When tetragonal Zr4Fe4Si7 (space group I4/mmm, #139) is calculated with r2SCAN + SOC, the magnetocrystalline anisotropy constant is -0.26 MJ/m³ and the magnetocrystalline energy is -0.089 meV per magnetic atom.

We ran r2SCAN + SOC on monoclinic CoCrSe4 (space group C2/m, #12) and found that its magnetocrystalline anisotropy constant is 0.078 MJ/m³ and its magnetocrystalline energy is 0.056 meV per magnetic atom.

We ran r2SCAN + SOC on tetragonal Nb2CrFe (space group P4/mmm, #123) and found that its magnetocrystalline anisotropy constant is 0.24 MJ/m³, its magnetocrystalline energy is 0.044 meV per magnetic atom, its magnetocrystalline anisotropy field μ₀H_A is 2.5 T, its dimensionless magnetic hardness (κ) is 2.26 and its theoretical limit of the magnetic energy product (BH)_max is 12 kJ/m³.

When hexagonal Cs3Mo2Cl9 (space group P63/mmc, #194) is calculated with r2SCAN + SOC, the magnetocrystalline anisotropy constant is 0.015 MJ/m³ and the magnetocrystalline energy is 0.019 meV per magnetic atom.

When orthorhombic Cr2MnGaN (space group Pmm2, #25) is calculated with r2SCAN + SOC, the magnetocrystalline anisotropy constant is 0.13 MJ/m³ and the magnetocrystalline energy is 0.017 meV per magnetic atom.

We ran r2SCAN + SOC on monoclinic Zr4Fe2In5 (space group P2/m, #10) and found that its magnetocrystalline anisotropy constant is 0.029 MJ/m³ and its magnetocrystalline energy is 0.021 meV per magnetic atom.

We ran r2SCAN + SOC on tetragonal Ti2CrMn5B2 (space group P4/mbm, #127) and found that its magnetocrystalline anisotropy constant is 0.73 MJ/m³, its magnetocrystalline energy is 0.086 meV per magnetic atom, its magnetocrystalline anisotropy field μ₀H_A is 2.9 T, its dimensionless magnetic hardness (κ) is 1.50 and its theoretical limit of the magnetic energy product (BH)_max is 81 kJ/m³.

When orthorhombic TaMnCoIr (space group Pmmm, #47) is calculated with r2SCAN + SOC, the magnetocrystalline anisotropy constant is 9.83 MJ/m³, the magnetocrystalline energy is 1.8 meV per magnetic atom, the magnetocrystalline anisotropy field μ₀H_A is 21 T, the dimensionless magnetic hardness (κ) is 3.04 and the theoretical limit of the magnetic energy product (BH)_max is 266 kJ/m³.

When orthorhombic FrMnAlF6 (space group Imma, #74) is calculated with r2SCAN + SOC, the magnetocrystalline anisotropy constant is 0.016 MJ/m³ and the magnetocrystalline energy is 0.014 meV per magnetic atom.

When tetragonal MnFePd6 (space group P4/mmm, #123) is calculated with r2SCAN + SOC, the magnetocrystalline anisotropy constant is -0.097 MJ/m³ and the magnetocrystalline energy is -0.035 meV per magnetic atom.

We ran r2SCAN + SOC on tetragonal MnZn6Al (space group P4/mmm, #123) and found that its magnetocrystalline anisotropy constant is 0.054 MJ/m³ and its magnetocrystalline energy is 0.039 meV per magnetic atom.

We ran r2SCAN + SOC on tetragonal MnFe2Ni (space group I4/mmm, #139) and found that its magnetocrystalline anisotropy constant is 1.45 MJ/m³, its magnetocrystalline energy is 0.14 meV per magnetic atom, its magnetocrystalline anisotropy field μ₀H_A is 7.0 T, its dimensionless magnetic hardness (κ) is 2.59 and its theoretical limit of the magnetic energy product (BH)_max is 54 kJ/m³.

When orthorhombic V3Zn (space group Cmmm, #65) is calculated with r2SCAN + SOC, the magnetocrystalline anisotropy constant is 0.011 MJ/m³ and the magnetocrystalline energy is 0.0018 meV per magnetic atom.

We ran r2SCAN + SOC on rhombohedral LaNi2Pt (space group R-3m, #166) and found that its magnetocrystalline anisotropy constant is 0.075 MJ/m³ and its magnetocrystalline energy is 0.016 meV per magnetic atom.

When Y2FeIn (space group P4/mmm) is calculated with r2SCAN + SOC, the magnetocrystalline anisotropy constant is -1.30 MJ/m³ and the magnetocrystalline energy is -0.78 meV per magnetic atom.

We ran r2SCAN + SOC on orthorhombic SrMn4P2 (space group Cmmm, #65) and found that its magnetocrystalline anisotropy constant is 0.35 MJ/m³ and its magnetocrystalline energy is 0.066 meV per magnetic atom.

We ran r2SCAN + SOC on tetragonal Mg2Ru5GaSi2 (space group P4/mbm, #127) and found that its magnetocrystalline anisotropy constant is 1.01 MJ/m³ and its magnetocrystalline energy is 0.23 meV per magnetic atom.

We ran r2SCAN + SOC on hexagonal CrSeS (space group P-6m2, #187) and found that its magnetocrystalline anisotropy constant is -1.08 MJ/m³ and its magnetocrystalline energy is -0.38 meV per magnetic atom.

We ran r2SCAN + SOC on trigonal K3Mn2SnBr9 (space group P-3m1, #164) and found that its magnetocrystalline anisotropy constant is -0.0008 MJ/m³ and its magnetocrystalline energy is -0.0012 meV per magnetic atom.

When orthorhombic Sc2Mn3Co (space group Cmcm, #63) is calculated with r2SCAN + SOC, the magnetocrystalline anisotropy constant is 1.10 MJ/m³ and the magnetocrystalline energy is 0.16 meV per magnetic atom.

We ran r2SCAN + SOC on orthorhombic Fe14CoGe (space group Cmmm, #65) and found that its magnetocrystalline anisotropy constant is 0.48 MJ/m³, its magnetocrystalline energy is 0.037 meV per magnetic atom, its magnetocrystalline anisotropy field μ₀H_A is 0.50 T, its dimensionless magnetic hardness (κ) is 0.32 and its theoretical limit of the magnetic energy product (BH)_max is 752 kJ/m³.

When NbVPt6 (space group P4/mmm) is calculated with r2SCAN + SOC, the magnetocrystalline anisotropy constant is -0.54 MJ/m³ and the magnetocrystalline energy is -0.42 meV per magnetic atom.

We ran r2SCAN + SOC on tetragonal NiPd6Sn (space group P4/mmm, #123) and found that its magnetocrystalline anisotropy constant is 0.098 MJ/m³ and its magnetocrystalline energy is 0.074 meV per magnetic atom.

We ran r2SCAN + SOC on tetragonal CrSnGeO6 (space group P42nm, #102) and found that its magnetocrystalline anisotropy constant is 0.040 MJ/m³ and its magnetocrystalline energy is 0.023 meV per magnetic atom.

We ran r2SCAN + SOC on rhombohedral Sr3V(BO3)3 (space group R-3, #148) and found that its magnetocrystalline anisotropy constant is -0.11 MJ/m³ and its magnetocrystalline energy is -0.13 meV per magnetic atom.

When CrCuAl2 (space group P4/mmm) is calculated with r2SCAN + SOC, the magnetocrystalline anisotropy constant is 0.093 MJ/m³ and the magnetocrystalline energy is 0.032 meV per magnetic atom.

We ran r2SCAN + SOC on rhombohedral GdScO2 (space group R-3m, #166) and found that its magnetocrystalline anisotropy constant is -1.00 MJ/m³ and its magnetocrystalline energy is -0.44 meV per magnetic atom.

When monoclinic CoNi3Pd4 (space group C2/m, #12) is calculated with r2SCAN + SOC, the magnetocrystalline anisotropy constant is 0.21 MJ/m³, the magnetocrystalline energy is 0.035 meV per magnetic atom and the magnetocrystalline anisotropy field μ₀H_A is 0.78 T.

We ran r2SCAN + SOC on Fe2Ni (space group Cmcm) and found that its magnetocrystalline anisotropy constant is 0.19 MJ/m³, its magnetocrystalline energy is 0.014 meV per magnetic atom, its magnetocrystalline anisotropy field μ₀H_A is 0.22 T, its dimensionless magnetic hardness (κ) is 0.23 and its theoretical limit of the magnetic energy product (BH)_max is 350 kJ/m³.

When V4GaSnN2 (space group P-6m2) is calculated with r2SCAN + SOC, the magnetocrystalline anisotropy constant is 0.14 MJ/m³ and the magnetocrystalline energy is 0.022 meV per magnetic atom.

When hexagonal YMn6Ge6 (space group P6/mmm, #191) is calculated with r2SCAN + SOC, the magnetocrystalline anisotropy constant is -0.050 MJ/m³ and the magnetocrystalline energy is -0.0099 meV per magnetic atom.

We ran r2SCAN + SOC on monoclinic Ni3Pt2 (space group P21/m, #11) and found that its magnetocrystalline anisotropy constant is 2.10 MJ/m³, its magnetocrystalline energy is 0.28 meV per magnetic atom, its magnetocrystalline anisotropy field μ₀H_A is 9.7 T, its dimensionless magnetic hardness (κ) is 2.99 and its theoretical limit of the magnetic energy product (BH)_max is 59 kJ/m³.